r2SCAN meta-GGA gives a (10-10)-oriented hexagonal Zr₃Co₂PdAl₃ surface (space group #189) (18.0 Å film) a D(E) averaged from about 0.2 eV below to about 0.2 eV above E_F of 0.678 states/eV per atom.

HSE06 hybrid DFT gives a neutral Cd monovacancy (V_Cd) (site 1 of 2) in orthorhombic MgCd₃O₄ (space group #65) (32-atom cell) a computed maximum bandgap in the neighbourhood of the Fermi energy of 1.502 eV and a computed occupied-unoccupied gap of 0.000 eV.

DFT-LDA gives a (1 0 1)-oriented tetragonal Mo₂Ni surface (space group #140) (7.4 Å film) (remark: doubtful: it includes the strain energy of another functional's geometry) a surface energy γ of 3.13 J/m².

DFT (PBEsol) gives a film, in (10-10) orientation, of MnNi₅ (about 7 Å thick ({11-20} on the underlying hexagonal axes), with Pd for the outermost Ni) an average nearest-neighbor distance ⟨d_NN⟩ of 2.440 Å, a thickness t measured between outermost atomic centres of 6.731 Å and a nearest-neighbor distance between a substituted site and the rest of the film of 2.493 Å.

evGW@r2SCAN predicts that a neutral In-on-Al antisite (In_Al) in orthorhombic In₃AlAs₄ (space group #38) (32-atom cell) has a computed maximum bandgap in the neighbourhood of the Fermi energy of 0.705 eV and a computed occupied-unoccupied gap of 0.705 eV.

r2SCAN meta-GGA predicts that Cl replacing S (Cl_S) in orthorhombic Cs₂PdS₂ (space group #71) (1 in 14) (remark: doubtful: the cell's symmetry or starting geometry may have kept it from a lower structure) has a maximum atom-resolved spin moment of 0.282 μ_B.

r2SCAN+D4 predicts that Bi5SbSe3Te6 (space group Cm) has a directional harmonic mean hole mass ⟨1/m_h*⟩⁻¹ of 0.252 mₑ.

SevenNet-l3i5 (machine-learned potential) gives triclinic IrIn₆Se₂S (space group #1) an E_form of -0.34 eV per atom.

r2SCAN+SOC gives a (0 0 1)-oriented tetragonal BaIr₄Si₄ surface (space group #87) (8.2 Å film) an electron work function of 4.39 eV.

HISS predicts that a neutral Bi monovacancy (V_Bi) (site 1 of 2) in monoclinic Y₄GeBi₂Te (space group #10) (32-atom cell) has a D(E) averaged from about 0.4 eV below to about 0.4 eV above E_F of 0.167 states/eV per atom.

r2SCAN meta-GGA predicts that B replacing Si (B_Si) (site 1 of 6) in triclinic PtSi₃P₂ (space group #1) (16.7% B) has a lattice constant a of 4.707 Å, a lattice parameter b of 5.473 Å, a c-axis length of 7.912 Å, a mean distance between the dopant and its 4 nearest neighbours of 2.072 Å and a volumetric strain based on volume per atom of -5.835 %.

r2SCAN meta-GGA gives Te replacing Sb (Te_Sb) (site 2 of 2) in monoclinic Ga₄As₃Sb (space group #8) (1 in 6) (remark: doubtful) a substitution energy E_sub of 0.35 eV.

DFT (PBEsol) gives cubic Zr₄Rh₄SbAs₃ (space group #215) a bulk modulus K of 160 GPa.

r2SCAN meta-GGA predicts that Be replacing Co (Be_Co) in L10 CoPt (1 in 16) (remark: doubtful: it includes the strain energy of another functional's geometry) has a substitution energy E_sub of -0.57 eV.

rev-vdW-DF2 predicts that a (1 0 0)-oriented tetragonal SrAuZnSi₂ surface (space group #119) (6.4 Å film) (remark: doubtful: it includes the strain energy of another functional's geometry) has a surface energy γ of 1.07 J/m².

r2SCAN meta-GGA predicts that Al replacing Zn (Al_Zn) in tetragonal MnNi₃Zn₂ (space group #123) (1 in 8) has a substitution energy E_sub of -0.88 eV.

PBEsol+D3(BJ) predicts that a film, in (11-20) orientation, of lithium bromide (LiBr) (about 8 Å thick, with F for the outermost Br) has a VBM depth below vacuum of 6.35 eV.

HSE06 hybrid DFT predicts that a (1 1 0)-oriented tetragonal TaCo₈ surface (space group #139) (10.6 Å film) has a magnetic moment per atom of 1.45 μB per atom.

r2SCAN meta-GGA gives Au replacing Ag (Au_Ag) in tetragonal TiAg₂Al₉ (space group #123) (1 in 8) a lattice constant a of 3.965 Å, a c-axis length of 12.39 Å, a mean distance between the dopant and its 12 nearest neighbours of 2.897 Å and a volumetric strain based on volume per atom of 0.192 %.

PET-MAD-S 1.6 (machine-learned potential) gives Hf2Zr2SiC2 (space group Cmcm) a bulk modulus K of 157 GPa.

SevenNet-l3i5 (machine-learned potential) gives tetragonal Mg₅Ga₄Al₄ (space group #87) a lowest optical phonon frequency at Γ (imaginary shown as negative) of 63.27 cm-1.

r2SCAN meta-GGA predicts that Ni7PtCu (space group Fmm2) has an E_form of -0.01 eV per atom.

DFT (PBEsol) gives a film, in (110) orientation, of Mg₄AgIn₅ (about 9 Å thick, with Cd for the outermost In) an electron work function of 3.96 eV.

PBEsol+DMFT gives a neutral Cr monovacancy (V_Cr) in rhombohedral Cr₃GaTiSe₈ (space group #160) (26-atom cell) a maximum dynamically screened moment of a d shell in the paramagnetic state of 3.199 μ_B and a highest instantaneous on-site magnetic moment of the d electrons of 3.422 μ_B.